First-principles data

Task: estimate the HSE06 result for the (110) surface of LiGaSi in F-43m (10.3 Å film) (remark: doubtful: it includes the strain energy of another functional's geometry).
Answer: specific surface energy 1.08 J/m^2

Task: estimate the WC result for a (0 1 0)-oriented surface of GdSn2 in Cmcm (film thickness 8.1 Å) (remark: doubtful: it includes the strain energy of another functional's geometry).
Answer: specific surface energy 1.05 J/m^2

Q: What does PET-OMat-S (machine-learned potential) give for a (0 1 0)-oriented surface of MnFeB2 in Amm2 (film thickness 4.3 Å)?
A: The specific surface energy is 3.20 J/m^2.

Task: estimate the SOGGA result for a (0 1 0)-oriented surface of MgZn2S2Se in Imm2 (film thickness 11.8 Å).
Answer: specific surface energy 0.51 J/m^2

Q: What does PBEsol give for a (0 1 0)-oriented surface of LaTaN2O in P2_1/m (film thickness 5.8 Å)?
A: The specific surface energy is 1.16 J/m^2.

Q: What does SevenNet-0 (machine-learned potential) give for a (1 1 0)-oriented surface of WPd4Au in Pmmm (film thickness 4.5 Å)?
A: The specific surface energy is 1.36 J/m^2.

Task: estimate the vdW-DF-cx result for the (110) surface of Ti3Ru2 in P4/mmm (6.5 Å film) (remark: doubtful: it includes the strain energy of another functional's geometry).
Answer: specific surface energy 2.83 J/m^2

Q: What does r2SCAN give for a (1 0 1)-oriented surface of MgTa4Rh5 in P4/mmm (film thickness 11.4 Å)?
A: The specific surface energy is 2.48 J/m^2.

Task: estimate the TPSS result for a (1 1 0)-oriented surface of pyrite-type GeN2 in Pa-3 (film thickness 5.0 Å) (remark: doubtful: it includes the strain energy of another functional's geometry).
Answer: specific surface energy 2.27 J/m^2

Q: What does PBEsol give for the (101) surface of Rh5Al in P4/mmm (10.6 Å film)?
A: The specific surface energy is 2.53 J/m^2.

Q: What does BEEF-vdW give for the (001) surface of Pt6Cu5As in Immm (5.9 Å film) (remark: doubtful: it includes the strain energy of another functional's geometry)?
A: The specific surface energy is 1.73 J/m^2.

Task: estimate the HSE03 result for a (1 1 0)-oriented surface of Hf3MnIr2 in P4/mmm (film thickness 9.2 Å) (remark: doubtful: it includes the strain energy of another functional's geometry).
Answer: specific surface energy 1.40 J/m^2